Computed values

amorphous oxide with a metal composition of In:Ga:Zn = 1:1:4, Zn atom (neighbours O at 1.87, 1.97 and 1.97 Å; H at 1.68 Å; nearest metal In at 2.66 Å; 1.68 Å from the defect) at interstitial H (charge -1; as H on metal; nearest metals Zn at 1.7 Å, In at 1.8 Å, Zn at 2.6 Å, Ga at 3.2 Å and Zn at 3.2 Å) | LAK ΔSCF on r²SCAN geometries (remark: not checked against measurements; a learned potential made the glass; usually not the lowest form at this charge; without the cell's charged background, about 0.2 eV higher per unit of positive charge) | core-level Zn 2p binding-energy shift (relative to its element's mean in the defect-free film) 0.02 eV
amorphous In-Ga-Zn oxide (In:Ga:Zn = 1:1:2), Zn atom (with a share of the trapped electrons; neighbours O at 1.95, 2.03 and 2.03 Å; nearest metal Zn at 2.40 Å; 1.72 Å from the defect) at an O vacancy (charge 0; the missing O was bonded to 1 In, 1 Ga and 2 Zn; nearest metals Zn at 1.6 Å, Zn at 1.7 Å, In at 2.1 Å, Ga at 2.9 Å and Ga at 3.7 Å) | LAK ΔSCF on r²SCAN geometries (remark: not checked against measurements; a learned potential made the glass; includes a lasting rearrangement of the glass) | core-level Zn 2p binding-energy shift (relative to its element's mean in the defect-free film) -0.44 eV
atomistic model 2 of the all-amorphous SiO2-on-InGaZnO4 stack, Zn atom (bonded to 5 O at 1.96 to 2.21 Å; 5.1 Å into the amorphous InGaZnO4 from the interface) in a stack | PBEsol ΔSCF on HSE06 geometries (remark: atoms' shifts narrowly missed their lab check; one small model of the interface) | core-level Zn 2p binding-energy shift (relative to the mean line inside the amorphous InGaZnO4) -0.19 eV | initial-state part of the Zn 2p shift (relative to the mean line inside the amorphous InGaZnO4) -0.23 eV | final-state (screening) part of the Zn 2p shift (relative to the mean line inside the amorphous InGaZnO4) 0.04 eV
non-crystalline In-Zn oxide of metal composition In:Zn = 1:1, Zn atom (with a share of the trapped electrons; neighbours O at 1.99, 2.01 and 2.05 Å; nearest metal Zn at 2.64 Å; 1.55 Å from the defect) at an O vacancy (charge 0; the missing O was bonded to 1 In and 3 Zn; nearest metals Zn at 1.5 Å, Zn at 1.7 Å, Zn at 1.7 Å, Zn at 2.7 Å and In at 3.0 Å) | HSE06 ΔSCF on r²SCAN geometries (remark: not checked against measurements; a learned potential made the glass; it may ionize in a larger cell; includes a lasting rearrangement of the glass) | core-level Zn 2p binding-energy shift (relative to its element's mean in the defect-free film) -0.10 eV
InGaZnO4 in the amorphous phase, Zn atom (neighbours O at 1.88, 1.91, 1.98 and 2.22 Å; nearest metal Zn at 2.93 Å; 3.91 Å from the defect) at interstitial H (charge +1; as a hydroxyl; nearest metals Zn at 2.5 Å, Ga at 2.5 Å, In at 2.6 Å, Zn at 2.6 Å and In at 2.9 Å) | r²SCAN ΔSCF (remark: not checked against measurements; a learned potential made the glass; includes a lasting rearrangement of the glass; without the cell's charged background, about 0.2 eV higher per unit of positive charge) | core-level Zn 2p binding-energy shift (relative to its element's mean in the defect-free film) -0.05 eV
non-crystalline In-Zn oxide of metal composition In:Zn = 1:2, Zn atom (neighbours O at 1.88, 2.00 and 2.01 Å; H at 1.65 Å; nearest metal Zn at 2.70 Å; 1.65 Å from the defect) at interstitial H (charge -1; as H on metal; nearest metals Zn at 1.6 Å, In at 1.9 Å, Zn at 2.7 Å, Zn at 2.8 Å and Zn at 2.8 Å) | HSE06 ΔSCF on r²SCAN geometries (remark: not checked against measurements; a learned potential made the glass; the structure isn't a minimum in HSE06; usually not the lowest form at this charge; without the cell's charged background, about 0.2 eV higher per unit of positive charge) | core-level Zn 2p binding-energy shift (relative to its element's mean in the defect-free film) 0.26 eV
amorphous In-Ga-Zn oxide (In:Ga:Zn = 5:1:6), Zn atom (neighbours O at 1.90, 1.91 and 1.95 Å; H at 1.69 Å; nearest metal Zn at 2.96 Å; 1.69 Å from the defect) at an O vacancy holding one H (charge +1; as H on metal; the missing O was bonded to 2 In and 2 Zn; nearest metals Zn at 1.9 Å, In at 2.0 Å, In at 2.2 Å, Zn at 2.4 Å and Zn at 3.0 Å) | HSE06 ΔSCF on r²SCAN geometries (remark: not checked against measurements; a learned potential made the glass; without the cell's charged background, about 0.2 eV higher per unit of positive charge) | core-level Zn 2p binding-energy shift (relative to its element's mean in the defect-free film) 0.37 eV
non-crystalline In-Zn oxide of metal composition In:Zn = 1:3, Zn atom (neighbours O at 1.93, 1.93 and 2.03 Å; H at 1.60 Å; nearest metal Zn at 2.62 Å; 1.6 Å from the defect) at an O vacancy holding one H (charge +1; as H on metal; the missing O was bonded to 2 In and 2 Zn; nearest metals Zn at 1.8 Å, Zn at 2.3 Å, In at 2.5 Å, In at 2.6 Å and Zn at 2.8 Å) | HSE06 ΔSCF on r²SCAN geometries (remark: not checked against measurements; a learned potential made the glass; without the cell's charged background, about 0.2 eV higher per unit of positive charge) | core-level Zn 2p binding-energy shift (relative to its element's mean in the defect-free film) 0.23 eV
amorphous In-Zn oxide (In:Zn = 1:5), Zn atom (with a share of the trapped electrons; neighbours O at 2.01, 2.02 and 2.11 Å; nearest metal Zn at 2.54 Å; 2.5 Å from the defect) at an O vacancy holding one H (charge -1; as H on metal; the missing O was bonded to 1 In and 3 Zn; nearest metals Zn at 1.8 Å, Zn at 2.2 Å, In at 2.3 Å, Zn at 2.5 Å and Zn at 3.1 Å) | LAK ΔSCF on r²SCAN geometries (remark: not checked against measurements; a learned potential made the glass; it may ionize in a larger cell; metals trap two of the electrons, and in HSE06 such forms are almost never as stable as charge +1; without the cell's charged background, about 0.2 eV higher per unit of positive charge) | core-level Zn 2p binding-energy shift (relative to its element's mean in the defect-free film) -0.12 eV
amorphous oxide with a metal composition of In:Ga:Zn = 1:2:1, Zn atom (neighbours O at 1.91, 1.92, 2.04 and 2.39 Å; nearest metal Zn at 2.97 Å; 2.15 Å from the defect) at an O vacancy (charge +2; the missing O was bonded to 1 In, 1 Ga and 1 Zn; nearest metals Zn at 2.1 Å, Ga at 2.7 Å, In at 2.9 Å, Zn at 3.4 Å and Ga at 3.5 Å) | r²SCAN ΔSCF (remark: not checked against measurements; a learned potential made the glass; includes a lasting rearrangement of the glass; without the cell's charged background, about 0.2 eV higher per unit of positive charge) | core-level Zn 2p binding-energy shift (relative to its element's mean in the defect-free film) 0.69 eV
amorphous oxide with a metal composition of In:Ga:Zn = 4:2:3, Zn atom (neighbours O at 1.90, 1.98 and 2.03 Å; H at 1.82 Å; nearest metal Zn at 3.02 Å; 1.82 Å from the defect) at an O vacancy holding one H (charge +1; as H on metal; the missing O was bonded to 2 In and 2 Zn; nearest metals Zn at 1.8 Å, Zn at 1.9 Å, In at 2.0 Å, In at 2.6 Å and In at 3.7 Å) | HSE06 ΔSCF on r²SCAN geometries (remark: not checked against measurements; a learned potential made the glass; without the cell's charged background, about 0.2 eV higher per unit of positive charge) | core-level Zn 2p binding-energy shift (relative to its element's mean in the defect-free film) 0.33 eV
wurtzite zinc oxide, interstitial N (N(i)), charge +3, atom: Zn with 4 O at 1.84 to 2.16 Å and 1 Zn at 2.75 Å, 2.6 Å from the defect | HSE06 ΔSCF on r²SCAN geometries (remark: such values missed their lab check, which had only other elements; metastable, as the same atoms form a lower defect) | core-level Zn 2p binding-energy shift (relative to the perfect crystal) 2.51 eV
amorphous Al2O3 on amorphous InGaZn4O7, Zn atom (bonded to 4 O at 1.93 to 2.05 Å; 5.3 Å into the amorphous InGaZn4O7 from the interface) in a stack | r²SCAN ΔSCF on HSE06 geometries (remark: atoms' shifts narrowly missed their lab check; one small model of the interface) | core-level Zn 2p binding-energy shift (relative to the mean line inside the amorphous InGaZn4O7) 0.15 eV
amorphous oxide with a metal composition of In:Ga:Zn = 1:3:2, Zn atom (neighbours O at 1.96, 1.97 and 1.98 Å; H at 1.69 Å; nearest metal Ga at 3.27 Å; 1.69 Å from the defect) at interstitial H (charge -1; as H on metal; nearest metals Zn at 1.7 Å, Zn at 2.1 Å, Ga at 2.5 Å, In at 3.2 Å and Zn at 3.4 Å) | LAK ΔSCF on r²SCAN geometries (remark: not checked against measurements; a learned potential made the glass; usually not the lowest form at this charge; without the cell's charged background, about 0.2 eV higher per unit of positive charge) | core-level Zn 2p binding-energy shift (relative to its element's mean in the defect-free film) -0.47 eV
amorphous In-Ga-Zn oxide (In:Ga:Zn = 2:1:1), Zn atom (neighbours O at 1.90, 1.91, 1.92 and 2.11 Å; nearest metal Zn at 2.89 Å), defect-free, quenched sample 7 | HSE06 ΔSCF on r²SCAN geometries (remark: not checked against measurements; a learned potential made the glass) | core-level Zn 2p binding-energy shift (relative to its element's mean in the defect-free film) -0.20 eV
wurtzite GaN [P63mc], Zn on Ga's site next to a vacancy of N, charge +2, atom: Zn with 3 N at 1.93 to 1.94 Å, part of the defect | HSE06 ΔSCF on r²SCAN geometries (remark: such values missed their lab check, which had only other elements) | core-level Zn 2p binding-energy shift (relative to Zn on Ga's site at charge -1) 2.12 eV